Simulation summary

Within DFT (r2SCAN), Na3BrCl2 (P-3m1) is found to have a cell volume per atom of 23.4 Å3/atom.
Within DFT (r2SCAN), CdAl2B28 (P1) is found to have a cell volume per atom of 7.9 Å3/atom.
MnRhZn4 (Immm) was studied in DFT (r2SCAN), where its cell volume per atom equals 13.7 Å3/atom.
Zn3Al2 (R-3m) was studied in DFT (r2SCAN), where its cell volume per atom equals 15.1 Å3/atom.
Ti6Mn5Fe (Immm) was studied in DFT (r2SCAN), where its cell volume per atom equals 13.8 Å3/atom.
Within DFT (r2SCAN), Mg2ZnIn (P4/mmm) is found to have a cell volume per atom of 20.1 Å3/atom.
Within r²SCAN+U, CuFeF5 (P-1) is found to have a cell volume per atom of 12.8 Å3/atom.
Ca3Ag6In5 (Immm) was studied in DFT (r2SCAN), where its cell volume per atom equals 23.0 Å3/atom.